DFT results

Calculations on the (111) surface plane of Cu$_7$Ge (Fm$\bar{3}$m) with r²SCAN yield a surface formation energy of 1.30 J/m².

Calculations on the (211) surface plane of TiSb$_2$ (I4/mcm) with r²SCAN yield a surface formation energy of 0.95 J/m².

Calculations on the (111) surface plane of Bi$_{13}$O$_{20}$ (I23) with r²SCAN (remark: may be polar) yield a surface formation energy of 0.47 J/m².

Calculations on the (100) surface plane of Na$_2$AgF$_4$ (P2$_1$/c) with r²SCAN yield a surface formation energy of 0.43 J/m².

Calculations on the (112) surface plane of MnFe$_7$ (I4/mmm) with r²SCAN yield a surface formation energy of 2.38 J/m².

Calculations on the (112) surface plane of C$_4$H$_4$N$_2$ (Pnnm) with r²SCAN+rVV10 yield a surface formation energy of 0.16 J/m².

With r²SCAN, we obtain for the (012) surface plane of TiVN (Pmn2$_1$) a surface formation energy of 2.56 J/m².

With r²SCAN, we obtain for the (101) surface plane of Al$_2$SiTe (I$\bar{4}$2d) (remark: may be polar) a surface formation energy of 0.82 J/m².

With r²SCAN, we obtain for the (001) surface plane of KBi$_5$S$_8$ (Cm) a surface formation energy of 0.26 J/m².

With r²SCAN+rVV10, we obtain for the (112) surface of Sr2Bi (I4/mmm) a surface formation energy of 0.62 J/m².

With r²SCAN, we obtain for the (100) surface plane of SrCoRuO$_5$ (C2/c) a surface formation energy of 0.84 J/m².

With r²SCAN, we obtain for the (10$\bar{1}$1) surface plane of PbSb2O6-type SrSb$_2$O$_6$ a surface formation energy of 0.99 J/m².